Calculated properties

* V2AlO4 in I41/amd, no. 141, biaxial ε_∥ = -0.5%, (001) plane: PBE a 5.818 Å, c-axis lattice parameter 8.359 Å, mass density 4.527 g/cc, average nearest-neighbor distance ⟨d_NN⟩ 1.864 Å, minimum first-shell coordination distance d_min of O 1.785 Å, longest O bond length in the first coordination shell 1.785 Å
* Sn2Ta2TiSe10 in P3m1, no. 156: rev-vdW-DF2 density of states within about 0.4 eV of the Fermi energy 0.354 states/eV per atom
* BaCaMn2O6 in P-6m2, no. 187: PBE (remark: not the ground state) calculated energy gap 0.24 eV
* NaVO2 in C2/m, no. 12: LDA (remark: doubtful: it includes the strain energy of another functional's geometry) formation energy per atom -2.35 eV/atom
* ZrSnS4, sheet: r2SCAN electron affinity χ 6.33 eV
* CuGaS2 in P3m1, no. 156, biaxial ε_∥ = +2%, (10-10) plane: PBE calculated energy gap 0.00 eV; vs experimental value: unstrained CuGaS2 (I-42d): band gap 2.43 eV
* PtNi in R-3m, no. 166, cell parameters taken from PtCu: PBEsol average nearest-neighbor distance ⟨d_NN⟩ 2.637 Å, Ni-site bond length averaged over the 12 nearest neighbours 2.666 Å
* ordered MoSe1.5Te0.5 in P3m1, no. 156: vdW-DF-C09 effective mass of electrons 0.54 m0
* CdCuAl4O8 in F-43m: PBEsol maximum local spin moment 0.601 μ_B
* TiPtSi2 in Pmn21, no. 31: PBEsol formation energy per atom -0.65 eV/atom
* Ta2O5 in C2/m, no. 12, biaxial ε_∥ = -1.5%, (001) plane: SevenNet-l3i5 (machine-learned potential) total energy per atom referenced to zero strain 7.353 meV atom⁻¹, average in-plane stress (tensile positive) -5.713 GPa
* SiO2 in Ama2, no. 40, biaxial ε_∥ = -2%, (100) plane: HSE06@PBE calculated energy gap 7.58 eV; vs experimental value: unstrained SiO2 (quartz, P3121): band gap 9.0 eV (approximate)